| compound | symmetry | case | functional | remark | result |
|---|---|---|---|---|---|
| indium aluminum oxide InAlO3 | Cc | (010) face, slab thickness = 9.2 Å | DFT (PBE) | - | conduction band minimum below the vacuum level 4.52 eV |
| ordered ZnS0.4Se0.6 (100) | I-4m2 | slab thickness = 4.0 Å | PBE+D4 | - | conduction band minimum below the vacuum level 3.15 eV |
| Ag-Co-Sn compound Ag2CoSn | P4/nmm | (100) face, slab thickness = 8.2 Å | optB88-vdW | - | work function Φ 4.68 eV |
| Nb6AsP5 | C2 | Ti substituting for Nb (site 4 of 4), 5.56% Ti | DFT (PBE) | - | lattice parameter a 4.758 Å; b lattice parameter 11.50 Å; lattice parameter c 7.507 Å; average distance from the dopant site to its 6 nearest neighbors 2.542 Å; change in average atomic volume -0.096 % |
| Ge1 O8 Si1 Zr2 | I-4 | neutral antisite Si on the Zr sublattice (Si_Zr) (site 1 of 2), vs. pure elements, 24 atoms/cell | SevenNet-l3i5 (machine-learned potential) | - | ΔEf 6.09 eV |
| MnAuZn2 | P4/mmm | (110) surface, 5.9 Å film | DFT-LDA | doubtful: it includes the strain energy of another functional's geometry | γ_surf 2.02 J m⁻² |
| potassium telluride K2Te | Fm-3m | I-for-Te substitution (I_Te), 1 out of 8 | r2SCAN meta-GGA | doubtful: the moment doesn't fit the electron count, so bands are partly filled on this k-mesh | net spin magnetisation per cell 0.749 μB; highest spin moment of any atom 0.007 μB |
| titanium molybdenum silicide TiMo2Si6 | C222 | (001) face, slab thickness = 12.9 Å | DFT (PBE) | - | calculated electronic band gap 0.00 eV |